Formula & Space group & Case & Method & Remark & Result \\
\hline
InGaN2 & P-4m2 & - & PBE & - & modulus of rigidity (Hill average) 71.70 GPa; aggregate Young's modulus Y (VRH) 184.1 GPa; C11 260.1 GPa; C12 49.72 GPa; C13 114.4 GPa \\
Ag$_2$CoAl & P4/mmm & pressure: 4 GPa & WC & - & mean Fermi speed 3.174 10⁵ m/s \\
LaSi$_2$TaO$_8$ & I$\bar{4}$m2 & pressure: 5 GPa & PBEsol & - & a-axis lattice constant 6.799 Å; unit cell dimension c 5.948 Å; density ρ 6.088 g/cm3; ⟨d$_{NN}$⟩ 1.731 Å; shortest Ta–neighbor distance in the first coordination shell 2.114 Å; maximum first-shell bond length around tantalum 2.146 Å \\
Sc3AlN4 & P-6m2 & - & HSE06 & - & calculated electronic band gap 2.2 eV \\
CrAlO$_2$Cl$_2$ & Pmm2 & uniaxially strained by +3% along [010], zero transverse strain & rev-vdW-DF2 & - & maximum atom-resolved spin moment 2.819 μ_B; strain energy per atom 8.547 meV atom⁻¹; uniaxial stress (tension positive) 5.964 GPa \\
CuAu-ordered InGaSb2 & P-4m2 & - & LDA & doubtful: the k-mesh, or the interpolation on it, may be too coarse & aggregate compressional wave velocity V$_P$ 3.771 km s⁻¹; transverse acoustic velocity v$_T$ in polycrystalline form 2.030 km s⁻¹; Debye temperature derived from elastic moduli 215.5 K \\
Al$_3$P$_2$As & Imm2 & uniaxial strain ε = -0.75% along [001] & r²SCAN & - & calculated direct band gap 1.919 eV \\
GeSi$_3$O$_8$ & C2/m & - & PBEsol & - & mean atomic volume 8 Å3/atom \\
InGa2AlO6 & R3 & +2.25% shear strain between [0001] and [11-20] & r²SCAN & - & ⟨d$_{NN}$⟩ 1.931 Å; shortest Al–neighbor distance in the first coordination shell 1.904 Å; maximum first-shell bond length around aluminum 1.964 Å \\
KPd$_2$As$_2$ & P4/mmm & - & LDA & - & DOS near E$_F$ (about ±0.2 eV) 0.643 states/eV per atom \\
Mn$_5$CdSe & P4/mmm & biaxially strained by -0.8% in the (001) plane & PBEsol & - & net magnetization 0.0 μB/atom \\
In$_2$GaAlO$_6$ & P$\bar{6}$m2 & - & LDA & doubtful & hole effective mass (harmonic mean over directions) 1.827 m₀ \\
FeOsBi2I2 & P2/m & +1.5% biaxial strain in the (100) plane & SevenNet-0 (machine-learned potential) & - & mean atomic volume 27 Å3/atom \\
ScLuO$_3$ & P3m1 & pressure: 10 GPa & PBEsol & without LO-TO splitting & maximum zone-center phonon frequency (no LO-TO splitting) 584 cm⁻¹ \\
Sb$_4$Se$_3$Te$_3$ & P$\bar{1}$ & biaxially strained by +1% in the (001) plane & r²SCAN+D3(BJ) & - & mean atomic volume 30 Å3/atom \\
tantalum pentoxide & Cmmm & uniaxial strain ε = +1% along [010] & PBE & without LO-TO splitting & maximum zone-center phonon frequency (no LO-TO splitting) 811 cm⁻¹ \\